First-principles data

According to r²SCAN, of the electrons alone, at long wavelengths, monoclinic rubidium lutetium fluoride Rb3LuF6 (C2/c, monoclinic) has a refractive index n of 1.438 and a birefringence magnitude of 0.008.